Within r²SCAN, a (1-10)-oriented surface of triclinic Ag16Al15BSe8S24 in P1 is found to have a surface energy per unit area of 0.53 J/m².
Within r2SCAN+rVV10, a (101)-oriented surface of CaFe2O4-type BaLa2O4 is found to have a surface energy per unit area of 1.06 J/m².
The (410) surface of BaCdSb2 in Pnma was studied in r2SCAN+rVV10, where its surface energy per unit area equals 0.57 J/m².
Within r²SCAN, a (010)-oriented surface of orthorhombic TiTa4W3 in Pmmm is found to have a surface energy per unit area of 2.88 J/m².
A (100)-oriented surface of cubic MgHf3N4 in Pm-3m was studied in r2SCAN+rVV10, where its surface energy per unit area equals 1.88 J/m².
The (103) surface of Y4Se7 in P-42m was studied in r2SCAN+rVV10, where its surface energy per unit area equals 0.81 J/m².
Within r2SCAN+rVV10, the (111) surface of Pb2AuI7 in P-1 is found to have a surface energy per unit area of 0.23 J/m².
Within r²SCAN, the (314) surface of TaNb7 in I4/mmm is found to have a surface energy per unit area of 2.57 J/m².
Within PBEsol, a (110)-oriented surface of tetragonal Nb4CoSi in P4/mcc (spin-unpolarized) is found to have a surface energy per unit area of 2.83 J/m².
Within r2SCAN+rVV10, a (0001)-oriented surface of rhombohedral La2MgAl3 in R-3m is found to have a surface energy per unit area of 1.34 J/m².
Within r²SCAN, a (201)-oriented surface of monoclinic SrRh3Sb2 in C2/m is found to have a surface energy per unit area of 1.17 J/m².
Within r²SCAN, a (10-1)-oriented surface of triclinic K2(NO2)(NO3) in P1 is found to have a surface energy per unit area of 0.16 J/m².
Within r²SCAN, a (11-1)-oriented surface of monoclinic La24BiIn7O48 in Cm is found to have a surface energy per unit area of 0.96 J/m².
A (111)-oriented surface of orthorhombic Ba5Al6O14 in Cmc2_1 was studied in r²SCAN, where its surface energy per unit area equals 0.84 J/m².
Within r²SCAN, a (110)-oriented surface of tetragonal Sc11Ge10 in I4/mmm is found to have a surface energy per unit area of 1.31 J/m².
Within r²SCAN, a (10-2)-oriented surface of monoclinic Ba2CuO2I in P2_1/m (remark: may be polar) is found to have a surface energy per unit area of 0.44 J/m².